Computed values

r²SCAN predicts that a neutral vacant nitrogen site in CaCoN [P4$_{2}$/mmc] has a change in net magnetic moment per vacancy of 0.00 μB.
HSE06+D3 gives a neutral vacant sulfur site in HfSnS$_{3}$ [P2$_{1}$/m] a change in net magnetic moment per vacancy of 0.00 μB.
r2SCAN+rVV10 predicts that a neutral Zn vacancy in Zn5Te4Se [P3m1] has a change in net magnetic moment per vacancy of 0.00 μB.
r²SCAN gives a neutral vacant selenium site in Sr$_{4}$SnSe$_{2}$S$_{3}$ [Imm2] a change in net magnetic moment per vacancy of 0.00 μB.
r²SCAN predicts that a neutral vacant nitrogen site in Zr$_{15}$WO$_{9}$N$_{16}$ [R3] has a change in net magnetic moment per vacancy of 3 μB.
r2SCAN+rVV10 predicts that a neutral vacant silver site in Ag$_{2}$ZnSnTe$_{2}$S$_{2}$ [Fmm2] has a change in net magnetic moment per vacancy of 0.00 μB.
r²SCAN predicts that a neutral vacant nitrogen site in SrHfN$_{2}$ [P6$_{3}$/mmc] has a change in net magnetic moment per vacancy of 0.00 μB.
r²SCAN gives a neutral vacant oxygen site in Ba$_{3}$In$_{2}$O$_{6}$ [I4/mmm] a change in net magnetic moment per vacancy of 0.00 μB.
HSE06 predicts that a neutral vacant oxygen site in Li$_{2}$MgZrO$_{4}$ [I$\bar{4}$m2] has a change in net magnetic moment per vacancy of 0.00 μB.
r²SCAN predicts that a neutral N vacancy in ZrMo7N8 [P3m1] has a change in net magnetic moment per vacancy of 0.00 μB.
r²SCAN gives a neutral vacant sulfur site in Ca$_{25}$NiS$_{24}$ [Immm] a change in net magnetic moment per vacancy of 0.00 μB.
r²SCAN predicts that a neutral vacant selenium site in Ca$_{9}$As$_{2}$Se$_{6}$ [P$\bar{3}$1m] has a change in net magnetic moment per vacancy of 1.99 μB.
r2SCAN+rVV10 predicts that a neutral vacant barium site in Ba$_{2}$PtH$_{4}$ [I4/mmm] has a change in net magnetic moment per vacancy of 0.00 μB.
r²SCAN predicts that a neutral vacant sulfur site in BaLaCuThS$_{5}$ [Fmmm] has a change in net magnetic moment per vacancy of 0.00 μB.
r²SCAN predicts that a neutral vacant copper site in BaCuP [Pnma] has a change in net magnetic moment per vacancy of 1 μB.
r2SCAN+rVV10 gives a neutral vacant zinc site in ordered RbCd$_{0.5}$Zn$_{0.5}$HTe [Pna2$_{1}$] a change in net magnetic moment per vacancy of 0.00 μB.
r²SCAN predicts that a neutral O vacancy in triclinic CuWO4 [P-1] has a change in net magnetic moment per vacancy of 0.21 μB.
r²SCAN gives a neutral O vacancy in CuNb3O8 [P21/c] a change in net magnetic moment per vacancy of 0.00 μB.
r²SCAN predicts that a neutral vacant vanadium site in Mg$_{3}$VS$_{4}$ [Cmmm] has a change in net magnetic moment per vacancy of 1.85 μB.
r²SCAN gives a neutral Pd vacancy in NiPd3Si4 [Pm] a change in net magnetic moment per vacancy of 0.00 μB.
r²SCAN gives a neutral vacant oxygen site in CuSc$_{7}$O$_{12}$ [R$\bar{3}$] a change in net magnetic moment per vacancy of -2 μB.
r2SCANh predicts that a neutral vacant oxygen site in cobalt blue (CoAl$_{2}$O$_{4}$) has a change in net magnetic moment per vacancy of 0.00 μB.
r2SCAN+rVV10 predicts that a neutral vacant selenium site in defect chalcopyrite zinc aluminum selenide has a change in net magnetic moment per vacancy of 0.00 μB.
r²SCAN predicts that a neutral vacant copper site in KCu$_{7}$S$_{4}$ [P1] has a change in net magnetic moment per vacancy of 0.00 μB.
r²SCAN gives a neutral vacant niobium site in BaSr$_{2}$Nb$_{6}$F$_{20}$ [Cc] a change in net magnetic moment per vacancy of 1 μB.
r²SCAN predicts that a neutral vacant nitrogen site in ordered Ti$_{13}$Ta$_{1.5}$Nb$_{1.5}$N$_{16}$ [R32] has a change in net magnetic moment per vacancy of 0.00 μB.
r²SCAN gives a neutral vacant sulfur site in K$_{2}$Cu$_{2}$ThS$_{4}$ [C2/m] a change in net magnetic moment per vacancy of 0.00 μB.
r²SCAN gives a neutral vacant niobium site in Nb$_{4}$O$_{5}$ [P4$_{2}$/nmc] a change in net magnetic moment per vacancy of 1 μB.
r²SCAN gives a neutral vacant nitrogen site in Li$_{2}$MgHf$_{2}$N$_{4}$ [Pm] a change in net magnetic moment per vacancy of 0.00 μB.
r²SCAN gives a neutral Zn vacancy in Ta4PtZn2 [P6222] a change in net magnetic moment per vacancy of 0.00 μB.
r²SCAN gives a neutral Zn vacancy in Zn2OH(OH) [Pmn21] a change in net magnetic moment per vacancy of 0.00 μB.
r²SCAN predicts that a neutral vacant nitrogen site in TiRe$_{4}$N$_{3}$ [P$\bar{6}$m2] has a change in net magnetic moment per vacancy of 0.00 μB.